Calculations on a pseudomorphic Fe overlayer on clean MgO(100) with PBEsol (remark: the same calculation in r2SCAN+rVV10 missed its lab check on wetting) yield a layer 1 addition energy per atom, relative to the equilibrium bulk metal (negative: wets) of 2.53 eV, an energy cost per atom of growing monolayer 2 from strain-free bulk metal of -0.40 eV, an energy cost per atom of growing monolayer 3 from strain-free bulk metal of 0.25 eV, a surface energy change Δγ at 1 ML, with the film metal referenced to its bulk of 4.60 J/m2 and a binding energy per atom of the first monolayer relative to free atoms (positive = bound) of 3.13 eV.
With PBEsol, we obtain for Ta grown pseudomorphically on Rh(100) (remark: the same calculation in r2SCAN+rVV10 missed its lab check on wetting) a layer 1 addition energy per atom, relative to the equilibrium bulk metal (negative: wets) of -0.09 eV, an energy cost per atom of growing monolayer 2 from strain-free bulk metal of -0.11 eV, an energy cost per atom of growing monolayer 3 from strain-free bulk metal of 0.28 eV, a surface energy change Δγ at 1 ML, with the film metal referenced to its bulk of -0.19 J/m2, a binding energy per atom of the first monolayer relative to free atoms (positive = bound) of 9.02 eV and an E_buried − E_overlayer per film atom, for the first monolayer under the top substrate layer of -1.03 eV.
With RPBE, we obtain for Ta grown pseudomorphically on Au(110) (remark: the same calculation in r2SCAN+rVV10 missed its lab check on wetting) a layer 1 addition energy per atom, relative to the equilibrium bulk metal (negative: wets) of 1.53 eV, an energy cost per atom of growing monolayer 2 from strain-free bulk metal of 0.06 eV, an energy cost per atom of growing monolayer 3 from strain-free bulk metal of 0.01 eV, a surface energy change Δγ at 1 ML, with the film metal referenced to its bulk of 1.97 J/m2, a binding energy per atom of the first monolayer relative to free atoms (positive = bound) of 5.94 eV and an E_buried − E_overlayer per film atom, for the first monolayer under the top substrate layer of -1.25 eV.
With RPBE, we obtain for Zn grown pseudomorphically on Zr(0001) (remark: the same calculation in r2SCAN+rVV10 missed its lab check on wetting; the slab's magnetism may be an artefact) a layer 1 addition energy per atom, relative to the equilibrium bulk metal (negative: wets) of -0.35 eV, an energy cost per atom of growing monolayer 2 from strain-free bulk metal of 0.00 eV, an energy cost per atom of growing monolayer 3 from strain-free bulk metal of 0.00 eV, a surface energy change Δγ at 1 ML, with the film metal referenced to its bulk of -0.61 J/m2, a binding energy per atom of the first monolayer relative to free atoms (positive = bound) of 1.09 eV and an E_buried − E_overlayer per film atom, for the first monolayer under the top substrate layer of 0.36 eV.
Calculations on Mo grown pseudomorphically on Ir(100) with RPBE (remark: the same calculation in r2SCAN+rVV10 missed its lab check on wetting) yield a layer 1 addition energy per atom, relative to the equilibrium bulk metal (negative: wets) of 0.04 eV, an energy cost per atom of growing monolayer 2 from strain-free bulk metal of 0.04 eV, an energy cost per atom of growing monolayer 3 from strain-free bulk metal of 0.40 eV, a surface energy change Δγ at 1 ML, with the film metal referenced to its bulk of 0.08 J/m2, a binding energy per atom of the first monolayer relative to free atoms (positive = bound) of 5.61 eV and an E_buried − E_overlayer per film atom, for the first monolayer under the top substrate layer of -0.89 eV.
Calculations on Pd grown pseudomorphically on Ti(0001) with r²SCAN+rVV10 (remark: this method missed its lab check on wetting; the slab's magnetism may be an artefact; this method wrongly makes the bulk metal magnetic) yield a layer 1 addition energy per atom, relative to the equilibrium bulk metal (negative: wets) of -1.18 eV, an energy cost per atom of growing monolayer 2 from strain-free bulk metal of 0.36 eV, an energy cost per atom of growing monolayer 3 from strain-free bulk metal of 0.16 eV and a surface energy change Δγ at 1 ML, with the film metal referenced to its bulk of -2.54 J/m2.
Calculations on pseudomorphic Ir/TiN(111) with a clean, Ti-terminated substrate with PBEsol (remark: the same calculation in r2SCAN+rVV10 missed its lab check on wetting; the slab's magnetism may be an artefact) yield a layer 1 addition energy per atom, relative to the equilibrium bulk metal (negative: wets) of -0.64 eV, an energy cost per atom of growing monolayer 2 from strain-free bulk metal of 1.16 eV, an energy cost per atom of growing monolayer 3 from strain-free bulk metal of 0.40 eV, a surface energy change Δγ at 1 ML, with the film metal referenced to its bulk of -1.33 J/m2 and a binding energy per atom of the first monolayer relative to free atoms (positive = bound) of 9.02 eV.
Calculations on Mo grown pseudomorphically on Zn(0001) with PBEsol (remark: the same calculation in r2SCAN+rVV10 missed its lab check on wetting) yield a layer 1 addition energy per atom, relative to the equilibrium bulk metal (negative: wets) of 1.37 eV, an energy cost per atom of growing monolayer 2 from strain-free bulk metal of 0.55 eV, an energy cost per atom of growing monolayer 3 from strain-free bulk metal of 0.59 eV, a surface energy change Δγ at 1 ML, with the film metal referenced to its bulk of 3.75 J/m2, a binding energy per atom of the first monolayer relative to free atoms (positive = bound) of 5.75 eV and an E_buried − E_overlayer per film atom, for the first monolayer under the top substrate layer of -0.55 eV.